RPBE//r2SCAN+rVV10 predicts that the etch step (*O)3SnF + H2O(g) → (*O)2SnF(OH)···*OH (H2O adding across the Sn-O back bond; Sn in place of the reacting Si atom) on (101)-oriented α-cristobalite SiO2 with 4.9 single surface silanol groups per square nanometer (1.63 nm² cell) (remark: r2SCAN+rVV10 missed its lab check on barriers) has an activation energy from the adsorbed state of 0.59 eV, a transition-state energy relative to the separated reactants of 0.25 eV and a reverse barrier of 0.39 eV. HSE06-D3(BJ)//r2SCAN+rVV10 with a ωB97M-V cluster correction gives the reaction Si-H* + AlMe2Cl → Si-AlMeCl* + CH4 (ligand exchange on a hydrogen-ended surface) on hydrogen-passivated Si(100)-2×1 surface with one H bonded to each dimer Si atom (1.18 nm² cell) (remark: not checked against measurements) an activation energy from the adsorbed state of 1.46 eV, a transition-state energy relative to the separated reactants of 0.81 eV, a back-reaction barrier from the surface-bound products of 1.64 eV and a maximum rise in energy from any state to a later one on the full reaction and desorption profile of 1.46 eV.